DFT results

r2SCAN shifted to the HSE06 gap+SOC gives orthorhombic PbBrCl (Pnma) an a-axis refractive index at 589 nm of 2.52, an index of refraction for b-polarized light (589 nm) of 2.54 and a n (E ∥ c, λ = 589 nm) of 2.49.